{"formula": "NiAs2/Ge (001) metal-semiconductor junction", "xc": "r²SCAN", "interface energy [J/m^2]": 0.92}
{"formula": "LaGa2 on GaN(000-1)", "xc": "r²SCAN", "interface energy [J/m^2]": 0.74}
{"formula": "Ni3Sb/GaN (10-10) metal-semiconductor junction", "xc": "r²SCAN", "interface energy [J/m^2]": 1.35}
{"formula": "NiGe/AlGaSb2 (001) metal-semiconductor junction", "xc": "r²SCAN", "interface energy [J/m^2]": 0.78}